DFT results

According to AM05, ordered Ba0.5Sr0.5Al4 (space group C2/m) has a computed Eg of 0.00 eV. According to DFT (PBE), ordered Ba0.25Ca0.75O (space group C2/m) (on the lattice of SrCa3O4) has a computed Eg of 2.91 eV.